Crystal & System & Theory & Remark & Energy change on moving the solute from its most stable bulk Ir site to the most stable segregation site (negative if bound) [eV] \\
\hline
Mg-doped Σ5 (001) twist grain boundary of fcc Ir & 1.35 solute atoms per nm² & r2SCAN & this method missed its lab check & -0.50 \\